{"compound": "a free-standing (-111) film of 6 cation layers cut from monoclinic (P21/c) ZrO2", "system": "with 2 H2O taken up on each face, doped with 1 Sr for Zr and 1 O vacancy per 44 Å² cell, dopants in the middle layers", "method": "LDA on r2SCAN+rVV10 geometries", "remark": "not checked against measurements", "doping reaction energy (reactant: rock-salt SrO, by-product: monoclinic ZrO₂) [eV per Sr]": 1.415}